Computed values

Calculations on Y2ScInP4 in I-4m2 with DFT-HSE06 yield a calculated band gap E_g of 0.00 eV.
Calculations on Sc5Ge3 in P63/mcm (+1.5% biaxial strain in the (0001) plane) with DFT-PBEsol yield a calculated band gap E_g of 0.00 eV.
With DFT (LDA), we obtain for RhSn2 in Cmce (-1% uniaxial strain along [100]) a calculated band gap E_g of 0.00 eV. Measurements on unstrained RhSn2 (C16, I4/mcm) find a band gap of 0 eV (a metal, no gap).
With HSE06@PBE, we obtain for Zr3HfO8 in Pmm2 a calculated band gap E_g of 6.17 eV.
Calculations on SnPt2MoSe8 in P2/m with vdW-DF3-opt2 yield a calculated band gap E_g of 0.00 eV.
Calculations on ordered Si2.5Ge0.5C2 in Imm2 (-2% uniaxial strain along [100]) with LAK yield a calculated band gap E_g of 0.00 eV.
With DFT-r2SCAN, we obtain for D0a NbNi3 (-2% uniaxial strain along [100]) a calculated band gap E_g of 0.00 eV.
With PBEsol+DMFT, we obtain for TiTaFeCo in F-43m (-3% biaxial strain in the (001) plane) a calculated band gap E_g of 0.00 eV.